Calculated properties

We ran PW6B95-D3(BJ)//ωB97X-D3(BJ) on the gas-phase insertion Si(CH3)3(N(CH3)2) + SiHCl → CH3N(CH3)Si(CH3)2SiHClCH3 (remark: the same calculation in ωB97M-V missed its lab check on activation energies) and found that its H(TS) − H(separated reactants) at 298 K on the singlet (S = 0) surface is 34.7 kJ mol⁻¹.
When the gas-phase protolysis NiH(tmeda)Cl + H2 → NiH2(tmeda) + HCl (tmeda: tetramethylethylenediamine) is calculated with ωB97M-V//ωB97X-D3(BJ) (remark: this method missed its lab check on activation energies; the saddle lies below the separated products; a ground state's spin is unsure), the H(TS) − H(separated reactants) at 298 K on the singlet (S = 0) surface is 91.5 kJ mol⁻¹.
When the gas-phase protolysis Al(CH3)2Cl + (CH3)2NNH2 → Al(CH3N(CH3)NH)(CH3)Cl + CH4 is calculated with r²SCAN-D4//ωB97X-D3(BJ) (remark: the same calculation in ωB97M-V missed its lab check on activation energies), the H(TS) − H(separated reactants) at 298 K on the singlet (S = 0) surface is -11.0 kJ mol⁻¹.
We ran ωB97M-V//ωB97X-D3(BJ) on the gas-phase abstraction SiCl4 + GeH3 → SiCl3 + GeH3Cl (remark: this method missed its lab check on activation energies) and found that its activation enthalpy ΔH‡ at 298 K for the doublet pathway from isolated reactants is 90.1 kJ mol⁻¹.
When the gas-phase oxidative-addition pathway from IrH(CO)3 + CH3OH to IrH2(CH3O)(CO)3 is calculated with r²SCAN-D4//ωB97X-D3(BJ) (remark: the same calculation in ωB97M-V missed its lab check on activation energies), the H(TS) − H(separated reactants) at 298 K on the singlet (S = 0) surface is 105.3 kJ mol⁻¹.
We ran PBE0-D3(BJ)//ωB97X-D3(BJ) (ωB97X-V for some structures) on the gas-phase abstraction reaction of Cl atoms with CoH(PF3)4 to give Co(PF3)4 and HCl (remark: the same calculation in ωB97M-V missed its lab check on activation energies) and found that its activation enthalpy ΔH‡ at 298 K for the doublet pathway from isolated reactants is -96.6 kJ mol⁻¹.
When SiBr2(CH3)2 + Al(CH3)3 → SiBr(CH3)3 + Al(CH3)2Br (gas-phase ligand exchange) is calculated with PBE0-D3(BJ)//ωB97X-D3(BJ) (remark: not checked against measurements), the H(TS) − H(separated reactants) at 298 K on the singlet (S = 0) surface is 75.8 kJ mol⁻¹.
We ran PW6B95-D3(BJ)//ωB97X-D3(BJ) on the gas-phase oxidative addition WCp2 + HBr → WHCp2Br (remark: the same calculation in ωB97M-V missed its lab check on activation energies; strong spin-orbit coupling is left out) and found that its H(TS) − H(separated reactants) at 298 K on the singlet (S = 0) surface is 4.2 kJ mol⁻¹.
When the gas-phase protolysis Si(NH2)3(OCH3) + NH3 → Si(NH2)4 + CH3OH is calculated with r²SCAN-D4//ωB97X-D3(BJ) (remark: the same calculation in ωB97M-V missed its lab check on activation energies), the H(TS) − H(separated reactants) at 298 K on the singlet (S = 0) surface is 100.1 kJ mol⁻¹.
When the homogeneous gas-phase protolytic reaction between MoClF5 and HCl producing MoCl2F4 and HF is calculated with PBE0-D3(BJ)//ωB97X-D3(BJ) (remark: the same calculation in ωB97M-V missed its lab check on activation energies), the H(TS) − H(separated reactants) at 298 K on the singlet (S = 0) surface is 83.6 kJ mol⁻¹.
When the silylation channel of the gas-phase GeH4 + Si2Cl6 reaction leading to GeH3SiCl3 + SiHCl3 is calculated with PBE0-D3(BJ)//ωB97X-D3(BJ) (remark: not checked against measurements), the H(TS) − H(separated reactants) at 298 K on the singlet (S = 0) surface is 251.8 kJ mol⁻¹.
We ran PBE0-D3(BJ)//ωB97X-D3(BJ) on the gas-phase ligand exchange SiF4 + GeH4 → SiHF3 + GeH3F (remark: not checked against measurements) and found that its H(TS) − H(separated reactants) at 298 K on the singlet (S = 0) surface is 184.4 kJ mol⁻¹.
When the gas-phase abstraction Rh(EtCp)(cod) + OH → Rh(cyclo[CH2CH2CHCHCH2CHCHCH])(EtCp) + H2O (cod: 1,5-cyclooctadiene) is calculated with PBE0-D3(BJ)//ωB97X-D3(BJ) (remark: the same calculation in ωB97M-V missed its lab check on activation energies), the activation enthalpy ΔH‡ at 298 K for the doublet pathway from isolated reactants is -4.0 kJ mol⁻¹.
We ran r²SCAN-D4//ωB97X-D3(BJ) on the gas-phase oxidative-addition pathway from Co(CH2CHCH2)(CO)2 + CH3CH2I to Co(CH2CHCH2)(C2H5)I(CO)2 (remark: the same calculation in ωB97M-V missed its lab check on activation energies; backside and radical paths weren't searched) and found that its H(TS) − H(separated reactants) at 298 K on the singlet (S = 0) surface is 86.4 kJ mol⁻¹.
We ran PBE0-D3(BJ)//ωB97X-D3(BJ) on the homogeneous gas-phase protolytic reaction between Nb(OH)Cl4 and H2O producing Nb(OH)2Cl3 and HCl (remark: the same calculation in ωB97M-V missed its lab check on activation energies) and found that its H(TS) − H(separated reactants) at 298 K on the singlet (S = 0) surface is 2.5 kJ mol⁻¹.
When the gas-phase protolysis Ga(C2H5)2Cl + HCl → Ga(C2H5)Cl2 + C2H6 is calculated with PW6B95-D3(BJ)//ωB97X-D3(BJ) (remark: the same calculation in ωB97M-V missed its lab check on activation energies), the H(TS) − H(separated reactants) at 298 K on the singlet (S = 0) surface is 32.1 kJ mol⁻¹.